CsCl-type TiRu
functional: GGA-PBEsol
density of states within about 0.2 eV of the Fermi energy: 0.252 states/eV per atom
⟨v_F⟩: 7.348 10⁵ m/s

3R-NbS2
functional: LDA (VWN)
density of states within about 0.2 eV of the Fermi energy: 0.941 states/eV per atom
⟨v_F⟩: 2.285 10⁵ m/s

Lu3GeSe2 in No. 71
functional: r²SCAN-L
density of states within about 0.2 eV of the Fermi energy: 0.262 states/eV per atom

Sn2Mo2CGe3 in No. 25
functional: AM05
density of states within about 0.2 eV of the Fermi energy: 0.689 states/eV per atom